First-principles data

r2SCAN+U predicts that sidorenkite (Na3Mn(CO3)(PO4)) has a K0 of 66 GPa.
r2SCAN+rVV10 gives the gallium bismuth arsenide Ga2BiAs in R3m, #160 a K0 of 56 GPa.
DFT (r2SCAN) gives the dysprosium nickel silicide DyNi10Si2 in P4/nmm, #129 a K0 of 187 GPa.
DFT (r2SCAN) predicts that ZrNi2Ir intermetallic in P4/mmm, #123 has a K0 of 213 GPa.
DFT (r2SCAN) predicts that the silver copper oxide AgCu2O4 in P-1, #2 has a K0 of 70 GPa.
r2SCAN+U gives MgNi2O3(O2) in Cmcm a K0 of 74 GPa.
r2SCAN+rVV10 predicts that Y4SbAs2Se in P2/m, #10 has a K0 of 79 GPa.
DFT (r2SCAN) predicts that BaSiTeO6 in P312, #149 has a K0 of 117 GPa.
DFT (r2SCAN) gives Nd3CuGeS7 in P63, #173 a K0 of 69 GPa.
DFT (r2SCAN) predicts that ScPd in Pnma has a K0 of 108 GPa.
DFT (r2SCAN) gives ZnS in P3m1 a K0 of 78 GPa. In experiments on ZnS (phase not stated), the bulk modulus is 80.41 GPa (273 K).
r2SCAN+rVV10 predicts that C6H13NO4 in P2/c has a K0 of 15 GPa.
DFT (r2SCAN) gives TiNbSi2As2 in P4mm, #99 a K0 of 148 GPa.
r2SCAN+rVV10 gives ZrSeS in P21/m a K0 of 34 GPa.
r2SCAN+rVV10 gives C9H14CdN3NaO10 in P-1, #2 a K0 of 27 GPa.
DFT (r2SCAN) predicts that PrSbO4 in P21/c, #14 has a K0 of 88 GPa.